We ran r2SCAN on a (010) film of Sr2CuGe2 (about 9 Å thick (on the ordered crystal's own axes), with La for the outermost Sr) and found that its calculated bandgap energy is 0.00 eV. When O incorporated on the N sublattice (ON) (site 2 of 3) in triclinic Ga6Al2N3As5 (P1) (substituted fraction x = 1/6) is calculated with r2SCAN, the length of lattice vector a is 3.796 Å, the b lattice parameter is 6.379 Å, the c lattice constant is 12.17 Å and the atomic volume change ΔΩ/Ω0 is 2.626 %. We ran PBEsol on PtGaSi (P4/nmm) and found that its softest optical mode frequency at q = 0 (negative if unstable) is 93.10 cm⁻¹. We ran PBEsol on La4Cu8Ge2Sb5P (I-42m) and found that its average volume per atom is 19.6 Å³ per atom.